compound, space group, case, theory, remark, strain perpendicular to the (0001) plane [%]
MgZn5O6, No. 146, "(0001) biaxial strain, ε = -2%", DFT (PBEsol), -, 2.014
paraelectric LiNbO3, -, "(0001) biaxial strain, ε = -3%", DFT (PBEsol), -, 2.450
hcp Cd, -, "(0001) biaxial strain, ε = -2%", DFT (PBE), doubtful, 1.347
ordered Ga0.5Al0.5N, No. 156, "(0001) biaxial strain, ε = -2%", DFT (PBEsol), -, 1.016
LiBaP, No. 189, "(0001) biaxial strain, ε = +0.8%", DFT (PBEsol), -, -0.597
CdZnSe2, R3m, +1% biaxial strain in the (0001) plane, DFT (PBEsol), -, -0.739
AlBNP, P3m1, -2% biaxial strain in the (0001) plane, DFT (PBE), -, 0.579
CuNi3In2, P-6m2, -0.5% biaxial strain in the (0001) plane, DFT (PBEsol), doubtful, 0.420
LaYBr3Cl3, No. 174, "(0001) biaxial strain, ε = +0.75%", DFT (PBE), -, -0.723
Ge5C, No. 189, "(0001) biaxial strain, ε = +1%", DFT (PBE), -, -0.156
WCo2Ni2Si7, No. 160, "(0001) biaxial strain, ε = -1%", DFT (PBEsol), -, 0.769
MoCo9, No. 187, "(0001) biaxial strain, ε = +0.8%", DFT (PBEsol), -, -0.510
ordered Ga0.5Al1.5O3, No. 146, "(0001) biaxial strain, ε = -1.2%", DFT (PBE), -, 0.645
W6Mo, No. 148, "(0001) biaxial strain, ε = +1.5%", DFT (r2SCAN), -, -1.107
ordered NdAl0.5Ga0.5O3, No. 148, "(0001) biaxial strain, ε = +3%", DFT (PBEsol), -, -1.904
InBNSb, No. 156, "(0001) biaxial strain, ε = +2.4%", DFT (r2SCAN), -, -0.669
Ni3S2, R32, +1.5% biaxial strain in the (0001) plane, DFT (PBE), -, -0.963
rhombohedral GeTe, -, "(0001) biaxial strain, ε = +0.75%", DFT (PBEsol), -, -0.754
ZnSiO3, No. 155, "(0001) biaxial strain, ε = -1%", DFT (PBEsol), -, 0.572
NiTiO3, R3c, -1% biaxial strain in the (0001) plane, DFT (r2SCAN), -, 0.952
Mo6InS8, R-3, -1.5% biaxial strain in the (0001) plane, DFT (PBEsol), -, 2.047
GeSi5C6, No. 156, "(0001) biaxial strain, ε = -4.5%", DFT (PBE), -, 1.017
ordered NaTa0.5Nb0.5O3, No. 146, "(0001) biaxial strain, ε = -1.5%", DFT (PBE), -, 0.889
ζ′-Au5Sn, -, "(0001) biaxial strain, ε = +1.5%", DFT (r2SCAN), "doubtful: the k-mesh, or the interpolation on it, may be too coarse", -1.996